Simulation summary

With r2SCAN meta-GGA, we obtain for zirconium replacing yttrium adjacent to fluorine replacing oxygen in cubic yttrium oxide (space group #206) (Y site (6 × O, 2.25–2.33 Å), q = -2) (remark: such values missed their lab check; the ground state's spin is unsure) an oxygen 1s initial-state core-level shift (CLS) in binding energy with respect to the pristine crystal, for the one atom with the lower value among 2 inequivalent types 3.7 Å from the center of the defect of -0.53 eV, an initial-state chemical shift of the oxygen 1s binding energy, referenced to the perfect lattice, for the atom with the higher value of 2 distinct kinds lying 3.7 Å from the centre of the defect of -0.11 eV, an O 1s binding energy shift relative to defect-free bulk in the initial-state approximation (single atom 4.0 Å from the defect centre) of -0.23 eV and an O 1s binding energy shift relative to defect-free bulk in the initial-state approximation (single atom 4.8 Å from the defect centre) of -0.50 eV. With rev-vdW-DF2//r2SCAN+rVV10, we obtain for the reaction Hf* + 4 F* + 2 HNMe2(g) → HfF2(NMe2)2(g) + 2 HF(g) at the added Hf atom (originally bonded to 6 F) on HfF4(100) + 1 HfF4 unit (simulation cell with a 1.52 nm² cross-section parallel to the surface) (remark: r2SCAN+rVV10 missed its lab check on which materials etch) a ΔE_rxn per atom removed (overall reaction) of 3.55 eV.